First-principles data

formula & symmetry & system & theory & remark & result \\
\hline
trigonal zirconium disulphide & P3̄m1 & 1T polytype, in shear on (0001) along [1-100], other stresses relaxed & optB88-vdW & the indices depend on the axes' setting, which may be turned 180° about c from the usual one & true shear stress (at 14% shear strain) 0.37 GPa \\
cubic aluminium arsenide & F4̄3m & under a constant hydrostatic tension of 2 GPa, in shear on (111) along [11-2], other stresses relaxed, stress and strain counted from the hydrostatic state & r²SCAN & - & true shear stress (at 21% shear strain) 5.23 GPa; true shear stress (at 24.5% shear strain) 5.73 GPa; true shear stress (at 28% shear strain) 6.17 GPa; true shear stress (at 31.5% shear strain) 6.57 GPa; true shear stress (at 35% shear strain) 6.87 GPa; true shear stress (at 38.5% shear strain) 7.07 GPa \\
cubic beryllium selenide & F4̄3m & in shear on (111) along [1-10], other stresses relaxed & r²SCAN & - & true shear stress (at 1.4% shear strain) 0.66 GPa; true shear stress (at 3.5% shear strain) 1.65 GPa; true shear stress (at 7% shear strain) 3.23 GPa; true shear stress (at 10.5% shear strain) 4.69 GPa; true shear stress (at 14% shear strain) 6.01 GPa; true shear stress (at 17.5% shear strain) 7.16 GPa \\
NiSi2 & Fm-3m & fluorite-type structure, in shear on (111) along [11-2], other stresses relaxed & PBEsol & - & true shear stress (at 1.4% shear strain) 0.47 GPa; true shear stress (at 3.5% shear strain) 1.20 GPa; true shear stress (at 7% shear strain) 2.53 GPa; true shear stress (at 10.5% shear strain) 3.95 GPa; true shear stress (at 14% shear strain) 5.90 GPa; true shear stress (at 17.5% shear strain) 8.59 GPa \\
cubic nickel & Fm3̄m & in shear on (001) along [110], other stresses relaxed & PBEsol & - & true shear stress (at 1.4% shear strain) 2.10 GPa; true shear stress (at 3.5% shear strain) 5.16 GPa; true shear stress (at 7% shear strain) 9.78 GPa; true shear stress (at 10.5% shear strain) 13.6 GPa; true shear stress (at 14% shear strain) 16.4 GPa \\
cubic wolfram & Pm3̄n & A15 structure, in shear on (001) along [010], other stresses relaxed & RPBE & - & true shear stress (at 21% shear strain) 19.2 GPa; true shear stress (at 24.5% shear strain) 20.8 GPa; true shear stress (at 28% shear strain) 21.3 GPa; true shear stress (at 31.5% shear strain) 21.2 GPa; true shear stress (at 35% shear strain) 21.2 GPa; true shear stress (at 38.5% shear strain) 20.9 GPa \\
cubic ruthenium monosilicide & Pm3̄m & in shear on (112) along [11-1], other stresses relaxed & RPBE & past the first instability in r2SCAN & true shear stress (at 14% shear strain) 13.8 GPa; true shear stress (at 17.5% shear strain) 15.4 GPa; true shear stress (at 21% shear strain) 16.2 GPa; true shear stress (at 24.5% shear strain) 16.6 GPa; true shear stress (at 28% shear strain) 16.4 GPa; true shear stress (at 31.5% shear strain) 16.1 GPa \\
tetragonal silicon(IV) oxide & P4₁2₁2 & α-cristobalite structure, in shear on (010) along [100], other stresses relaxed & r²SCAN & - & true shear stress (at 42% shear strain) 11.6 GPa; true shear stress (at 45.5% shear strain) 13.0 GPa; true shear stress (at 49% shear strain) 14.5 GPa; true shear stress (at 52.5% shear strain) 15.8 GPa \\
trigonal Al₃Pd₂ & P3̄m1 & D513 structure, in shear on (11-20) along [0001], other stresses relaxed & RPBE & the indices depend on the axes' setting, which may be turned 180° about c from the usual one & true shear stress (at 16.4% shear strain) 7.38 GPa; true shear stress (at 17.5% shear strain) 7.29 GPa; true shear stress (at 21% shear strain) 1.78 GPa \\
PtAl2 & Fm-3m & fluorite-type structure, in shear on (001) along [110], other stresses relaxed & PBEsol & past the first instability in r2SCAN & true shear stress (at 31.5% shear strain) 8.87 GPa; true shear stress (at 33.2% shear strain) 9.31 GPa \\
cubic scandium trialuminide & Pm3̄m & L12 structure, in shear on (110) along [001], other stresses relaxed & PBEsol & - & true shear stress (at 21% shear strain) 13.3 GPa \\
cubic zirconium(III) nitride & Fm3̄m & in shear on (111) along [1-10], other stresses relaxed & RPBE & - & true shear stress (at 21% shear strain) 24.9 GPa; true shear stress (at 24.5% shear strain) 25.2 GPa; true shear stress (at 26.2% shear strain) 24.9 GPa; true shear stress (at 28% shear strain) 24.2 GPa \\